At the r²SCAN+rVV10 level, Sn-119 Moessbauer spectrometry of Sr₂SnSe₃ [#15] shows a tin isomer shift referenced to SnO₂ or CaSnO₃ of 3.82 mm/s, an electric quadrupole splitting at the tin nucleus of 0.79 mm/s, an electric field gradient (EFG) Vzz at tin nuclei of -9.52 ×10²¹ V/m² and a ηQ(Sn) of 0.05. At the r²SCAN level, the 119Sn Mössbauer spectrum of YRh2Sn [Fm-3m] shows a tin isomer shift referenced to SnO₂ or CaSnO₃ of 1.46 mm/s and an electric quadrupole splitting at the tin nucleus of 0.00 mm/s.